Task: estimate the PBEsol + Landauer transport result for C_i at the Σ3 (111)[1-10] STGB in CsCl-type NiAl (number of solute atoms per unit GB area = 7.04 nm⁻²) (remark: the same calculation in r2SCAN missed its lab check on pure metals' clean boundaries; may not be converged).
Answer: segregation-induced change in GB specific resistance 0.332 fΩ m², area-normalized resistance 1.01 fΩ m², electron reflection coefficient R (mean) 52.3 % and Landauer conductance per unit area 0.5168 ×10¹⁵ S/m²

Q: What does LAK + Landauer transport give for B at the (10-12)[1-210] symmetric tilt grain boundary in hcp Ru (interstitial, 2.92 solute atoms per nm²) (remark: the same calculation in r2SCAN missed its lab check on pure metals' clean boundaries; may not be converged)?
A: The segregation-induced change in GB specific resistance is -0.001 fΩ m², the area-normalized resistance is 0.549 fΩ m², the electron reflection coefficient R (mean) is 48.9 % and the Landauer conductance per unit area is 0.8906 ×10¹⁵ S/m².

Task: estimate the LAK + Landauer transport result for N_i in bcc Mo at the asymmetric Σ75 GB (3 -4 0)/(2 -11 10), 52.2° (site at rank 1 of 147 in descending stability according to a machine-learned interatomic potential, solute atoms per area 0.67 nm⁻²) (remark: the same calculation in r2SCAN missed its lab check on pure metals' clean boundaries).
Answer: segregation-induced change in GB specific resistance 0.024 fΩ m², area-normalized resistance 1.02 fΩ m², mean reflection coefficient for electrons arriving from the (3 -4 0) grain 54.1 %, mean reflection coefficient for electrons arriving from the (2 -11 10) grain 53.4 % and Landauer conductance per unit area 0.5257 ×10¹⁵ S/m²

Task: estimate the r2SCAN + Landauer transport result for the Σ5 (310)[001] symmetric tilt GB in CsCl-type RuAl with Cu on Al sites (number of solute atoms per unit GB area = 1.18 nm⁻²) (remark: this method missed its lab check on pure metals' clean boundaries; may not be converged).
Answer: segregation-induced change in GB specific resistance 0.090 fΩ m², area-normalized resistance 2.48 fΩ m², electron reflection coefficient R (mean) 76.4 % and Landauer conductance per unit area 0.3079 ×10¹⁵ S/m²

Q: What does PBEsol + Landauer transport give for (110)-twinned MnP-type NiSi with Ni replaced by S at the twin boundary (number of solute atoms per unit GB area = 1.47 nm⁻²) (remark: the same calculation in r2SCAN missed its lab check on pure metals' clean boundaries; may not be converged)?
A: The segregation-induced change in GB specific resistance is 0.37 fΩ m², the area-normalized resistance is 1.52 fΩ m², the electron reflection coefficient R (mean) is 48.4 % and the Landauer conductance per unit area is 0.3183 ×10¹⁵ S/m².

Task: estimate the PBEsol + Landauer transport result for Zn at the Σ5 (001) twist grain boundary in fcc Cu (substituting for Cu, 3.13 solute atoms per nm²) (remark: the same calculation in r2SCAN missed its lab check on pure metals' clean boundaries; may not be converged).
Answer: segregation-induced change in GB specific resistance 0.007 fΩ m², area-normalized resistance 0.167 fΩ m², electron reflection coefficient R (mean) 15.7 % and Landauer conductance per unit area 0.9367 ×10¹⁵ S/m²

Q: What does r2SCAN + Landauer transport give for Mo in the Σ = 5 (210) symmetric tilt boundary of fcc Ir, tilt axis [001] (substitutional at Ir site, 3.03 solute atoms/nm²) (remark: this method missed its lab check on pure metals' clean boundaries; may not be converged)?
A: The segregation-induced change in GB specific resistance is 0.198 fΩ m², the area-normalized resistance is 0.654 fΩ m², the electron reflection coefficient R (mean) is 57.2 % and the Landauer conductance per unit area is 0.8752 ×10¹⁵ S/m².

Task: estimate the r2SCAN + Landauer transport result for S in the Σ = 5 (210) symmetric tilt boundary of fcc Rh, tilt axis [001] (interstitial impurity, 1.24 impurity atoms per nm²) (remark: this method missed its lab check on pure metals' clean boundaries; may not be converged).
Answer: segregation-induced change in GB specific resistance 0.040 fΩ m², area-normalized resistance 0.349 fΩ m², electron reflection coefficient R (mean) 45.1 % and Landauer conductance per unit area 1.293 ×10¹⁵ S/m²

Task: estimate the r2SCAN + Landauer transport result for P substituting for Al at the Σ3 (112)[1-10] symmetric tilt grain boundary in L12 Al3Sc (0.61 solute atoms per nm²) (remark: this method missed its lab check on pure metals' clean boundaries; may not be converged).
Answer: segregation-induced change in GB specific resistance 0.020 fΩ m², area-normalized resistance 1.79 fΩ m², electron reflection coefficient R (mean) 50.2 % and Landauer conductance per unit area 0.2799 ×10¹⁵ S/m²